{"formula": "LiSbS2", "sg": "P41212", "xc": "r²SCAN+rVV10", "calculated direct gap E_g^dir [eV]": 0.76}
{"formula": "PrPdCdZn3", "sg": "R3m", "xc": "r2SCAN meta-GGA", "heat of formation [eV per atom]": -0.42}
{"formula": "SrRhSi", "sg": "P2_13", "xc": "r2SCAN meta-GGA", "calculated energy band gap [eV]": 0.00}
{"formula": "Li5MgSn2", "sg": "I-42d", "xc": "r2SCAN meta-GGA", "volume per atom [Å³ per atom]": 18.6}
{"formula": "NaW4O8", "sg": "I4/m", "xc": "r2SCAN meta-GGA", "rms Fermi velocity [10⁵ m/s]": 2.47}
{"formula": "FeCuBe2", "sg": "P4/mmm", "case": "spin-paired calculation", "xc": "r2SCAN meta-GGA", "calculated energy band gap [eV]": 0.00}
{"formula": "La4O5Cl2", "sg": "R-3m", "xc": "r²SCAN+D4", "volume per atom [Å³ per atom]": 19.7}
{"formula": "In2ZrOF4", "sg": "Pnma", "xc": "HSE06 hybrid DFT", "calculated direct gap E_g^dir [eV]": 2.89}